At the vdW-DF2 level, Cd2Zn3STe4 [R3m] shows a computed band gap of 0.00 eV.
According to EAM (force field), Ni8Al [I4/mmm] has a volume per atom of 11.4 Å³ per atom.